First-principles data

When NiRh14Ir (Amm2, no. 38) is calculated with r2SCAN, the Ni 3d PDOS per atom integrated over occupied states is 8.7, the occupied Ni 3d band centre relative to E_F is -2.20 eV, the Rh 4d PDOS per atom integrated over occupied states is 8.1, the occupied Rh 4d band centre relative to E_F is -3.16 eV, the Ir 5d PDOS per atom integrated over occupied states is 7.8 and the occupied Ir 5d band centre relative to E_F is -3.66 eV.
We ran r2SCAN on YCu2Sn2 (C2/m, no. 12) and found that its Y 4d PDOS per atom integrated over occupied states is 2.1, its occupied Y 4d band centre relative to E_F is -2.40 eV, its Cu 3d PDOS per atom integrated over occupied states is 9.7, its occupied Cu 3d band centre relative to E_F is -3.54 eV, its Sn 5s PDOS per atom integrated over occupied states is 1.4 and its occupied Sn 5s band centre relative to E_F is -7.88 eV.
When Nb3CSb (Cmcm, no. 63) is calculated with r2SCAN, the Sb 5p PDOS per atom integrated over occupied states is 3.4 and the occupied Sb 5p band centre relative to E_F is -4.28 eV.
When Pd2SnSb (Pmma, no. 51) is calculated with r2SCAN, the Sb 5s PDOS per atom integrated over occupied states is 1.7, the occupied Sb 5s band centre relative to E_F is -9.74 eV, the Sb 5p PDOS per atom integrated over occupied states is 3.2 and the occupied Sb 5p band centre relative to E_F is -3.63 eV.
When EuNpO3 (Pnma) is calculated with r2SCAN+U, the Eu 5d PDOS per atom integrated over occupied states is 0.9, the centroid of the occupied Eu 5d PDOS (E_VBM = 0) is -5.09 eV, the Eu 4f PDOS per atom integrated over occupied states is 6.8, the centroid of the occupied Eu 4f PDOS (E_VBM = 0) is -0.13 eV, the Np 6d PDOS per atom integrated over occupied states is 1.4 and the centroid of the occupied Np 6d PDOS (E_VBM = 0) is -5.68 eV.
We ran r2SCAN on Hf3IrPd2Al3 (P-62m, no. 189) and found that its Hf 5d PDOS per atom integrated over occupied states is 2.9, its occupied Hf 5d band centre relative to E_F is -2.54 eV, its Ir 5d PDOS per atom integrated over occupied states is 8.1, its occupied Ir 5d band centre relative to E_F is -3.36 eV, its Pd 4d PDOS per atom integrated over occupied states is 9.1 and its occupied Pd 4d band centre relative to E_F is -4.20 eV.
When Sr2ZnGa4Ge3 (P-4m2) is calculated with r2SCAN, the Ge 4s PDOS per atom integrated over occupied states is 1.4, the occupied Ge 4s band centre relative to E_F is -8.91 eV, the Ge 4p PDOS per atom integrated over occupied states is 3.0 and the occupied Ge 4p band centre relative to E_F is -3.68 eV.
When Ba2NiAs3 (Fmmm) is calculated with r2SCAN+rVV10, the Ba 5p PDOS per atom integrated over occupied states is 6.0, the occupied Ba 5p band centre relative to E_F is -13.35 eV, the Ni 3d PDOS per atom integrated over occupied states is 9.0, the occupied Ni 3d band centre relative to E_F is -1.59 eV, the As 4s PDOS per atom integrated over occupied states is 1.8 and the occupied As 4s band centre relative to E_F is -10.57 eV.
We ran r2SCAN+rVV10 on La4GePSe2 (P2/m) and found that its La 5d PDOS per atom integrated over occupied states is 2.0, its La 4f PDOS per atom integrated over occupied states is 0.2, its occupied La 4f band centre relative to E_F is -2.11 eV, its Ge 4s PDOS per atom integrated over occupied states is 1.3, its occupied Ge 4s band centre relative to E_F is -7.59 eV and its Ge 4p PDOS per atom integrated over occupied states is 3.0.
When YPt2Al (Pnma) is calculated with r2SCAN, the Y 4d PDOS per atom integrated over occupied states is 2.0, the occupied Y 4d band centre relative to E_F is -2.90 eV, the Pt 5d PDOS per atom integrated over occupied states is 9.0, the occupied Pt 5d band centre relative to E_F is -3.49 eV, the Al 3p PDOS per atom integrated over occupied states is 2.3 and the occupied Al 3p band centre relative to E_F is -3.59 eV.
When K3TeF (Pm-3m, no. 221) is calculated with r2SCAN+rVV10, the K 3p PDOS per atom integrated over occupied states is 6.0, the centroid of the occupied K 3p PDOS (E_VBM = 0) is -13.57 eV, the Te 5s PDOS per atom integrated over occupied states is 1.8, the centroid of the occupied Te 5s PDOS (E_VBM = 0) is -8.94 eV, the Te 5p PDOS per atom integrated over occupied states is 5.3 and the centroid of the occupied Te 5p PDOS (E_VBM = 0) is -0.53 eV.
We ran r2SCAN on A-type yttrium(III) oxide (P-3m1, no. 164) and found that its Y 4d PDOS per atom integrated over occupied states is 1.2, its centroid of the occupied Y 4d PDOS (E_VBM = 0) is -2.35 eV, its O 2p PDOS per atom integrated over occupied states is 4.9 and its centroid of the occupied O 2p PDOS (E_VBM = 0) is -1.71 eV.
We ran r2SCAN on U2PH2S (P-3m1, no. 164) and found that its U 6d PDOS per atom integrated over occupied states is 2.4, its U 5f PDOS per atom integrated over occupied states is 3.0, its occupied U 5f band centre relative to E_F is -0.91 eV, its P 3p PDOS per atom integrated over occupied states is 3.5, its occupied P 3p band centre relative to E_F is -2.73 eV and its H 1s PDOS per atom integrated over occupied states is 1.0.
When Rb2NaAsO4 (P21/m, no. 11) is calculated with r2SCAN, the O 2p PDOS per atom integrated over occupied states is 5.1 and the centroid of the occupied O 2p PDOS (E_VBM = 0) is -1.47 eV.
When Na4Ga3Ge3O12Br sodalite is calculated with r2SCAN, the Ga 4s PDOS per atom integrated over occupied states is 0.5, the centroid of the occupied Ga 4s PDOS (E_VBM = 0) is -5.45 eV, the Ga 4p PDOS per atom integrated over occupied states is 0.8, the centroid of the occupied Ga 4p PDOS (E_VBM = 0) is -2.89 eV, the Ge 4s PDOS per atom integrated over occupied states is 0.5 and the centroid of the occupied Ge 4s PDOS (E_VBM = 0) is -6.57 eV.
We ran r2SCAN on UGa3 (Pm-3m) and found that its U 6d PDOS per atom integrated over occupied states is 3.2, its occupied U 6d band centre relative to E_F is -2.95 eV, its U 5f PDOS per atom integrated over occupied states is 2.9, its occupied U 5f band centre relative to E_F is -0.86 eV, its Ga 4s PDOS per atom integrated over occupied states is 1.0 and its occupied Ga 4s band centre relative to E_F is -5.89 eV.